Simulation summary

formula; space group; case; method; remark; substitution energy [eV]
rhombohedral Al4C3; R-3m; Mn substituting for Al (site 2 of 2), 1 in 16; PET-OMat-S (machine-learned potential); -; 1.6
Pt12GaSn3; #123; palladium replacing platinum (site 2 of 5), substituted fraction x = 1/24; DFT (PBEsol); -; -0.3
Na3InSb2; #14; germanium replacing antimony (site 3 of 4), substituted fraction x = 1/16; hybrid DFT (HSE06); doubtful; 1.5
Zr7C2N5; #2; phosphorus replacing nitrogen (site 1 of 3), substituted fraction x = 1/10; SOGGA; doubtful: it includes the strain energy of another functional's geometry; 3.0